compound	symmetry	method	Reuss bulk modulus at 300 K by r2SCAN [GPa]
Mn11Pd21	P4/mmm	r2SCAN, Reuss's bound at 300 K	143.0
GaCoMn	No. 156	r2SCAN, Reuss's bound at 300 K	121.5